Ni(CH2CHCH2)2* dissociation to Ni(CH2CHCH2)(CH2CHCH)* and H* on the Al/Ni-terminated NiAl(110) surface at a preadsorbed CH3 coverage of 6.4 nm⁻², slab area 0.94 × 10⁻¹⁴ cm² per cell by harmonic transition-state theory on r2SCAN+rVV10//rev-vdW-DF2 (remark: the same calculation in rev-vdW-DF2 missed its lab check on clean surfaces' barriers; the barrier may be far too high, as the path may not begin at the reactant's lowest pose; may be too fast, as any rise to the separated fragments isn't counted) -> log10 of the forward rate constant in s⁻¹ at 200 °C 0.9, log10 of the forward rate constant in s⁻¹ at 300 °C 2.8, log10 of the forward rate constant in s⁻¹ at 400 °C 4.1, log10 γ (reaction probability per gas-phase collision with the surface, no blocking by the layer, 300 °C) -8.6